Task: estimate the LDA result for the (10-10) surface of NiZnSn2 (space group P-3m1) (3.6 Å film) (remark: doubtful: it includes the strain energy of another functional's geometry).
Answer: surface energy 1.0 J/m²

Q: What does SCC-DFTB (tight binding) give for the (0001) facet of hcp metallic silver (space group P6₃/mmc) (11.8 Å thick)?
A: The surface energy is 1.1 J/m².
When Ag (Fm-3m) is measured, the mean surface energy is 1.1 J/m².

Q: What does PBEsol give for the (010) facet of Ge1 Ni2 Si1 (space group Pmc2₁) (16.8 Å thick) (remark: doubtful: it includes the strain energy of another functional's geometry)?
A: The surface energy is 2.4 J/m².

Q: What does r²SCAN give for the (001) facet of Co2 Ge1 Si1 (space group P2₁) (17.9 Å thick)?
A: The surface energy is 2.0 J/m².

Q: What does PBE give for the (11-20) facet of silver gallate (AgGaO₂) (space group P3m1) (6.4 Å thick) (remark: doubtful: the cells may differ in a second way, such as a distortion that only some of them made, so their differences needn't come from the stated change)?
A: The surface energy is 0.1 J/m².

Task: estimate the rSCAN result for the (010) surface of Y2O3 (space group Pbcn) (11.6 Å film) (remark: doubtful: it includes the strain energy of another functional's geometry).
Answer: surface energy 1.6 J/m²
Experiment gives Y2O3 (cubic, Ia-3) a mean surface energy of 1.66 J/m² (surface enthalpy).

Q: What does PBE give for the (11-20) facet of C1 In2 S1 (space group R3m) (5.8 Å thick)?
A: The surface energy is 0.8 J/m².

Q: What does PBE give for the (110) facet of Bi1 Li1 Mg1 (space group F-43m) (9.3 Å thick) (remark: doubtful: the cells may differ in a second way, such as a distortion that only some of them made, so their differences needn't come from the stated change)?
A: The surface energy is 0.0 J/m².

Q: What does PBEsol give for the (100) facet of Rh3 Te2 (space group Cmcm) (5.5 Å thick)?
A: The surface energy is 1.1 J/m².

Q: What does LDA give for the (100) facet of rutile-type silicon(IV) oxide (10.6 Å thick)?
A: The surface energy is 1.7 J/m².
In experiments on SiO2 (amorphous), the mean surface energy is 0.26 J/m² (296 K, total surface energy, anhydrous, heat of solution).

Task: estimate the SevenNet-0 (machine-learned potential) result for the (11-20) facet of Cd1 O2 Zn1 (space group P3m1) (8.4 Å thick).
Answer: surface energy 0.6 J/m²

Task: estimate the PBE result for the (001) surface of C49 HfSi2 (space group Cmcm) (9.1 Å film).
Answer: surface energy 1.5 J/m²

Task: estimate the RPBE result for the (010) surface of SnGeO4 (space group P21/c) (9.3 Å film) (remark: doubtful: it includes the strain energy of another functional's geometry).
Answer: surface energy 0.6 J/m²

Task: estimate the LDA result for the (11-20) facet of Mg3 S1 Se2 (space group P3m1) (6.2 Å thick) (remark: doubtful: it includes the strain energy of another functional's geometry).
Answer: surface energy 0.6 J/m²

Q: What does PBE give for the (100) surface of matlockite-type SrFBr (space group P4/nmm) (8.4 Å film) (remark: doubtful: it includes the strain energy of another functional's geometry)?
A: The surface energy is 0.4 J/m².

Task: estimate the PET-OMat-S (machine-learned potential) result for the (111) facet of niobium-three-tin (Nb₃Sn) (space group Pm-3m) (4.8 Å thick).
Answer: surface energy 1.5 J/m²

Q: What does PBEsol give for the (110) facet of fluorite-type nickel disilicide (7.6 Å thick)?
A: The surface energy is 1.3 J/m².

Q: What does PBEsol give for the (101) facet of Pb4 Pt1 (space group P4/nbm) (6.7 Å thick)?
A: The surface energy is 0.5 J/m².

Task: estimate the WC result for the (100) facet of Co1 Si1 V1 (space group Pnma) (8.9 Å thick) (remark: doubtful: it includes the strain energy of another functional's geometry).
Answer: surface energy 3.6 J/m²

Q: What does SevenNet-0 (machine-learned potential) give for the (11-20) facet of Cu2 La1 (space group P6/mmm) (10.7 Å thick)?
A: The surface energy is 1.0 J/m².

Q: What does LDA give for the (010) surface of Al2Se3 (space group Cc) (6.7 Å film) (remark: doubtful: it includes the strain energy of another functional's geometry)?
A: The surface energy is 0.1 J/m².

Q: What does PBE give for the (11-20) surface of wurtzite InSb (space group P63mc) (9.2 Å film) (remark: doubtful: it includes the strain energy of another functional's geometry)?
A: The surface energy is 0.3 J/m².

Q: What does SevenNet-0 (machine-learned potential) give for the (010) facet of Ge1 Se1 Sn2 Te2 (space group P2₁/m) (6.5 Å thick)?
A: The surface energy is 0.2 J/m².

Task: estimate the SevenNet-l3i5 (machine-learned potential) result for the (10-10) facet of Cu1 Zn1 (space group R-3m) (4.5 Å thick).
Answer: surface energy 1.0 J/m²

Q: What does PBEsol give for the (100) facet of nickel monosilicide (NiSi) (space group Pmmn) (4.4 Å thick)?
A: The surface energy is 1.8 J/m².

Task: estimate the LDA result for the (11-20) facet of Al4 Hg1 Ni1 (space group R-3m) (4.1 Å thick) (remark: doubtful: it includes the strain energy of another functional's geometry).
Answer: surface energy 1.5 J/m²

Q: What does PET-OMat-S (machine-learned potential) give for the (110) facet of Cr1 Nb1 P2 W2 (space group P4mm) (6.8 Å thick)?
A: The surface energy is 1.7 J/m².

Task: estimate the LDA result for the (10-10) facet of 2H-aluminum monophosphide (10.0 Å thick).
Answer: surface energy 0.9 J/m²

Task: estimate the MACE-MPA-0 (machine-learned potential) result for the (11-20) facet of C1 Nb1 O1 V1 (space group R3m) (4.6 Å thick).
Answer: surface energy 1.8 J/m²

Q: What does PET-MAD-S 1.6 (machine-learned potential) give for the (010) facet of As4 Na4 Sb1 V1 (space group I222) (7.0 Å thick)?
A: The surface energy is 0.4 J/m².

Task: estimate the PW91 result for the (111) facet of lanthanum hexaboride (LaB₆) (space group Pm-3m) (9.5 Å thick) (remark: doubtful: it includes the strain energy of another functional's geometry).
Answer: surface energy 1.5 J/m²

Q: What does MEAM (force field) give for the (101) facet of L10 iron platinum (13.1 Å thick)?
A: The surface energy is 2.3 J/m².